First-principles data

Crystal & System & Theory & Remark & Result \\
\hline
amorphous SiO$_2$ with 4.1 OH per 100 Å² of surface & reaction C2H5O* + H2O → EtOH + OH* at a full inhibitor layer of ethanol (bound by EtOH + OH* → C2H5O* + H2O; 3.4 per nm²), in-plane cell area 1.45 nm² & r²SCAN+rVV10 & one patch of a glass that a learned potential made; the slab has a lower form & bond distance of the new O-Si bond in the final state 1.62 Å \\
otherwise chlorine-terminated Si(001)-2×1 surface & reaction H2O(g) → OH* + H* (dissociative adsorption) at the two atoms of one dimer (bare Si and bare Si), A$_{cell}$ = 2.36 nm² & r²SCAN+rVV10 & - & product bond length r(O–Si) for the newly formed bond 1.65 Å; product bond length r(H–Si) for the newly formed bond 1.49 Å \\
4H-polytype SiC, (000$\bar{1}$) surface with bilayer steps, remaining dangling bonds terminated by H & reaction H2O(g) → OH* + H* (dissociative adsorption; OH goes to the Si atom and H to the C atom) at an atom of a step's edge and a top atom bonded to it (bare Si and bare C), in-plane supercell area 2.62 nm² & r²SCAN+rVV10 & - & product-state bond length of the newly formed O–Si bond 1.67 Å; product-state bond length of the newly formed H–C bond 1.10 Å \\